Calculated properties

Task: estimate the r2SCAN result for LuNbN2 (space group No. 194).
Answer: elastic constant (C11) 499 GPa, elastic constant (C12) 146 GPa, elastic constant (C13) 128 GPa, elastic constant (C33) 547 GPa and elastic constant (C44) 189 GPa

Task: estimate the r2SCAN result for La8Ga2Ge (space group No. 12).
Answer: elastic constant (C46) 0.7 GPa

Q: What does r2SCAN give for BaSb2B4O12 (space group No. 15)?
A: The elastic constant (C46) is 29.4 GPa.

Q: What does r2SCAN give for LaHfNbN3 (space group No. 11)?
A: The elastic constant (C46) is -9.9 GPa.

Task: estimate the r2SCAN result for SrBiO3 (space group No. 15).
Answer: elastic constant (C46) 5.8 GPa

Q: What does r²SCAN+rVV10 give for KTbGeS4 (space group No. 4)?
A: The elastic constant (C11) is 81.0 GPa, the elastic constant (C12) is 15.6 GPa, the elastic constant (C13) is 13.6 GPa, the elastic constant (C22) is 74.3 GPa, the elastic constant (C23) is 10.5 GPa and the elastic constant (C33) is 43.3 GPa.

Task: estimate the r2SCAN result for Y3RuAl3Sn2 (space group No. 189).
Answer: elastic constant (C11) 130 GPa, elastic constant (C12) 43.0 GPa, elastic constant (C13) 59.5 GPa, elastic constant (C33) 172 GPa and elastic constant (C44) 79.7 GPa

Q: What does r2SCAN give for As2Te2O9 (space group No. 9)?
A: The elastic constant (C46) is 5.9 GPa.

Task: estimate the r²SCAN+rVV10 result for La6PTe5 (space group No. 12).
Answer: elastic constant (C44) 49.8 GPa, elastic constant (C55) 49.7 GPa, elastic constant (C66) 32.3 GPa, elastic constant (C15) -23.3 GPa, elastic constant (C25) 23.9 GPa and elastic constant (C35) 0.6 GPa

Task: estimate the r2SCAN result for Ti6IrN (space group No. 2).
Answer: elastic constant (C44) 97.3 GPa, elastic constant (C55) 80.9 GPa, elastic constant (C66) 57.5 GPa, elastic constant (C14) 0.5 GPa, elastic constant (C15) 10.6 GPa and elastic constant (C16) 14.0 GPa

Task: estimate the r2SCAN result for NiCu2 (space group C2/m).
Answer: elastic constant (C44) 57.9 GPa, elastic constant (C55) 82.4 GPa, elastic constant (C66) 60.5 GPa, elastic constant (C15) -31.0 GPa, elastic constant (C25) 19.9 GPa and elastic constant (C35) 11.9 GPa

Q: What does r2SCAN give for EuZn2 (space group No. 74)?
A: The elastic constant (C11) is 101 GPa, the elastic constant (C12) is 20.9 GPa, the elastic constant (C13) is 35.4 GPa, the elastic constant (C22) is 80.9 GPa, the elastic constant (C23) is 36.1 GPa and the elastic constant (C33) is 62.1 GPa.

Q: What does r²SCAN+rVV10 give for C9H12Cl2N4 (space group P-1)?
A: The elastic constant (C45) is 1.4 GPa, the elastic constant (C46) is -1.5 GPa and the elastic constant (C56) is -1.3 GPa.

Task: estimate the r2SCAN result for C15 LaMg2.
Answer: elastic constant (C11) 61.1 GPa, elastic constant (C12) 25.5 GPa and elastic constant (C44) 25.1 GPa

Task: estimate the r2SCAN result for Rh4InAs3 (space group No. 44).
Answer: elastic constant (C11) 222 GPa, elastic constant (C12) 138 GPa, elastic constant (C13) 129 GPa, elastic constant (C22) 255 GPa, elastic constant (C23) 146 GPa and elastic constant (C33) 238 GPa

Q: What does r2SCAN give for Cu3TaTeSe2S (space group No. 8)?
A: The elastic constant (C44) is 24.4 GPa, the elastic constant (C55) is 22.6 GPa, the elastic constant (C66) is 31.1 GPa, the elastic constant (C15) is 1.4 GPa, the elastic constant (C25) is 3.4 GPa and the elastic constant (C35) is 3.7 GPa.

Q: What does r2SCAN give for Ti2PdIn (space group No. 11)?
A: The elastic constant (C44) is 35.0 GPa, the elastic constant (C55) is 10.8 GPa, the elastic constant (C66) is 61.9 GPa, the elastic constant (C15) is 10.9 GPa, the elastic constant (C25) is -2.4 GPa and the elastic constant (C35) is -5.9 GPa.

Task: estimate the r2SCAN result for Zr4InSnN2 (space group No. 187).
Answer: elastic constant (C11) 241 GPa, elastic constant (C12) 77.3 GPa, elastic constant (C13) 107 GPa, elastic constant (C33) 245 GPa and elastic constant (C44) 92.4 GPa

Q: What does r2SCAN give for Rb2LiVO4 (space group No. 36)?
A: The elastic constant (C44) is 9.6 GPa, the elastic constant (C55) is 1.9 GPa and the elastic constant (C66) is 6.4 GPa.

Task: estimate the r2SCAN result for Ca4PtN (space group No. 15).
Answer: elastic constant (C11) 88.3 GPa, elastic constant (C12) 25.2 GPa, elastic constant (C13) 44.4 GPa, elastic constant (C22) 76.3 GPa, elastic constant (C23) 27.1 GPa and elastic constant (C33) 84.5 GPa

Q: What does r2SCAN give for LiAl(PO4)(OH) (space group P-1)?
A: The elastic constant (C11) is 242 GPa, the elastic constant (C12) is 48.7 GPa, the elastic constant (C13) is 50.7 GPa, the elastic constant (C22) is 258 GPa, the elastic constant (C23) is 71.2 GPa and the elastic constant (C33) is 205 GPa.

Q: What does r²SCAN+rVV10 give for CsHg2Br5 (space group No. 11)?
A: The elastic constant (C11) is 29.1 GPa, the elastic constant (C12) is 8.4 GPa, the elastic constant (C13) is 15.4 GPa, the elastic constant (C22) is 29.7 GPa, the elastic constant (C23) is 8.0 GPa and the elastic constant (C33) is 24.7 GPa.

Q: What does r2SCAN give for Y7Co6Sn23 (space group No. 164)?
A: The elastic constant (C11) is 148 GPa, the elastic constant (C12) is 40.9 GPa, the elastic constant (C13) is 52.9 GPa, the elastic constant (C33) is 159 GPa, the elastic constant (C44) is 55.2 GPa and the elastic constant (C14) is 1.5 GPa.

Q: What does r²SCAN+rVV10 give for Cs2AuH (space group No. 63)?
A: The elastic constant (C44) is 3.9 GPa, the elastic constant (C55) is 11.8 GPa and the elastic constant (C66) is 4.4 GPa.